First-principles data

We ran r²SCAN-D4/SMD//B3LYP-D4 on the aqueous oxidation of the Si-Ge bond of SiH3-GeH3 (a cluster model of SiGe) by H2O2 with HCl (3 further explicit waters, etchant at 1 mol/L, its parts already together, one-step oxidation) (remark: this method missed its lab check; ωB97M-V's barriers for Ge and SiGe are far above those from measured etch rates) and found that its free energy of activation ΔG_act (25 °C, max. rise from reactants or any prior minimum) is 97.5 kJ mol⁻¹ and its common logarithm of the transition-state theory (TST) rate per bond per second with 1 molar pre-associated etchant at 25 °C is -4.3.
When the breaking of the Ge-O bond in a cluster model of GeO2, Ge(OH)3-OGe(OH)3, on reaction with F⁻ in the aqueous phase (2 additional explicit water molecules, 1 M etchant, associative mechanism) is calculated with ωB97M-V/SMD//B3LYP-D4 (remark: this method missed its lab check), the free energy of activation ΔG_act (25 °C, max. rise from reactants or any prior minimum) is 57.6 kJ mol⁻¹, the log10 of the per-bond transition state theory rate in s⁻¹ at 25 °C in 1 M etchant is 2.7 and the per-bond log_10(k_TST/L mol⁻¹ s⁻¹) at 25 °C in the dilute limit is 6.2.